DFT results

Formula	Space group	Functional	Remark	Energy of mixing from Cs4SSe and Cs4STe in the R-3m structure [meV/atom]
ordered Cs2S0.5Te0.25Se0.25	C2/m	HSE06 hybrid DFT	doubtful: it includes the strain energy of another functional's geometry	1.495